1. perovskite potassium zinc trifluoride (Pm-3m, no. 221): PBEsol lattice constant a 4.047 Å, density 4.045 g/cm³, mean distance to the nearest neighbour 2.191 Å, mean distance from Zn to its 6 nearest neighbours 2.023 Å [expt.: a = 4.056 Å (cubic perovskite), density = 4.02 g/cm³ (perovskite)]